{"compound": "RbHfSe₂", "space_group": "R-3m", "method": "r2SCAN+rVV10", "ħω_p (minimum over directions) [eV]": 1.18, "highest Drude plasma frequency along any direction [eV]": 4.48, "rms Fermi velocity [10⁵ m/s]": 5.91, "resistivity scaling figure of merit ρ0 × λ [10⁻¹⁶ Ω m²]": 21.7, "resistivity times electron mean free path along the axis where the product is smallest [10⁻¹⁶ Ω m²]": 15.0, "highest ρλ among the transport axes [10⁻¹⁶ Ω m²]": 195.1}
{"compound": "PbBi12O20", "space_group": "I23", "method": "r2SCAN", "maximum eigenvalue of the hole effective-mass tensor [m_0]": 1.31, "VB1–VB2 splitting at the VBM [eV]": 0.00, "closest approach in energy of the next band to the lowest conduction band in the vicinity of the CBM [eV]": 0.52, "smallest separation ΔE_min to the next band for near-edge hole states [eV]": 0.00, "abs(Ec↑ − Ec↓) [eV]": 0.00, "depth of the highest opposite-spin valence state below the valence band maximum [eV]": 0.00}
{"compound": "LiAg₂Al₅", "space_group": "R-3m", "method": "r2SCAN", "magnetic moment [Bohr magnetons per atom]": 0.0}
{"compound": "LiSr2Pt2", "space_group": "Immm", "method": "PBEsol", "E_form [eV per atom]": -0.7}
{"compound": "α-gold monoselenide", "method": "r2SCAN+rVV10", "ρ_calc [g/cm^3]": 9.75, "ΔE vs. competing phases [meV/atom]": -54, "cohesion energy [eV per atom]": 3.34, "density of states at the Fermi level [per eV per atom]": 0.10}
{"compound": "SrBeF4", "space_group": "Pnma", "method": "r2SCAN", "mean atomic volume [A^3/atom]": 12}
{"compound": "K5AuAs2", "space_group": "P63/mmc", "method": "r2SCAN+rVV10", "magnetic moment [Bohr magnetons per atom]": 0.0}
{"compound": "SrTaN2", "space_group": "R-3m", "method": "PBEsol with the coupling to phonons", "γ [mJ/(mol K²)]": 5.48}
{"compound": "SrLaNi₄P₄", "space_group": "Cmmm", "method": "PBEsol, Reuss's bound at 300 K", "Reuss-averaged bulk modulus at 300 K (PBEsol) [GPa]": 100.9}
{"compound": "ScTi₂N₃", "space_group": "P6₃/mmc", "method": "r2SCAN", "magnetic moment [Bohr magnetons per atom]": 0.0}
{"compound": "Na3TlF6", "space_group": "R3", "system": "gap: own, wavelength: 589, thickness: 500", "method": "r2SCAN with independent particles and r2SCAN's gap, at 589 nm", "sub-direct-gap refractive index n(589 nm)": 1.51, "double refraction at 589 nm (if that is longer than the direct-gap wavelength)": 0.008}
{"compound": "Mg₂PI", "space_group": "R-3m", "method": "r2SCAN+rVV10", "E_form [eV per atom]": -0.9}